{"formula": "PdNiIn₄", "sg": "P4/mmm", "xc": "LDA", "density of states within about 0.2 eV of the Fermi level [states/eV per atom]": 0.447}
{"formula": "C3Se8", "sg": "P-1", "xc": "HSE06+D3", "density [g/cm³]": 3.972, "mean distance to the nearest neighbour [Å]": 1.894, "lattice constant a [Å]": 4.706, "lattice constant b [Å]": 9.617, "lattice constant c [Å]": 12.71, "mean distance from the Se site to its first shell of neighbours [Å]": 2.086}
{"formula": "BaHfS₃", "sg": "R3̄", "xc": "PBEsol", "calculated band gap [eV]": 2.38}
{"formula": "Ba₄P₂S", "sg": "Fd3̄m", "xc": "PBE0", "calculated band gap [eV]": 2.46}
{"formula": "BaPbO2", "sg": "P4/mmm", "xc": "AFQMC", "cohesive energy [eV/atom]": 4.605}
{"formula": "Mg2PbZnTe4", "sg": "Pm", "case": "+0.5% uniaxial strain along [100]", "xc": "TPSSh", "calculated band gap [eV]": 1.23}
{"formula": "Pt₅Cu", "sg": "Amm2", "xc": "PBEsol", "formation energy [eV/atom]": 0.00}
{"formula": "ordered Y₂Si₀.₅Ge₀.₅Te", "sg": "Cmmm", "xc": "SCAN", "density of states within about 0.2 eV of the Fermi level [states/eV per atom]": 0.216}
{"formula": "Ru₇Ni", "sg": "Pmmm", "xc": "r²SCAN", "remark": "doubtful: it includes the strain energy of another functional's geometry", "formation energy [eV/atom]": 0.15}
{"formula": "WSiC₂", "sg": "R3m", "xc": "LDA", "density of states within about 0.2 eV of the Fermi level [states/eV per atom]": 0.395, "mean Fermi velocity [10⁵ m/s]": 3.462}
{"formula": "HfFe₄Al₈", "sg": "I4/mmm", "case": "at p = 10 GPa", "xc": "HSE06", "magnetic moment [μB/atom]": 0.56}
{"formula": "FeSeO", "sg": "P21/c", "case": "at 15 GPa", "xc": "HSE06", "volume [Å³/atom]": 11.1}
{"formula": "MnAl₁₂", "sg": "Im3̄", "case": "under biaxial strain of -0.75% in the (001) plane", "xc": "LAK", "calculated band gap [eV]": 0.00}
{"formula": "Sr₂HfH₈", "sg": "C2/m", "xc": "RPA@r2SCAN", "formation energy [eV/atom]": -0.24}
{"formula": "PdAuAg₂", "sg": "P3̄m1", "xc": "r²SCAN", "mean distance to the nearest neighbour [Å]": 2.695, "lattice constant a [Å]": 4.157, "lattice constant c [Å]": 5.359, "mean distance from the Ag site to its 6 nearest neighbours [Å]": 2.750}
{"formula": "Nb₃AlN₂", "sg": "P6₃/mmc", "case": "under biaxial strain of -2% in the (0001) plane", "xc": "LDA", "density of states within about 0.4 eV of the Fermi level [states/eV per atom]": 0.636}